loss of H⁺ and 2 H2O from [VOF(OH)(H2O)3]⁺ in water to give [VOF(OH)2]
functional: ωB97M-V/SMD//B3LYP-D4 with 12 explicit outer waters
remark: this method missed its lab check; the method's mean absolute error on like measurements is 1.6 log units; a species often fell apart among outer waters
pKa at 25 °C: -0.3
standard Gibbs energy of reaction at 25 °C: -1.9 kJ/mol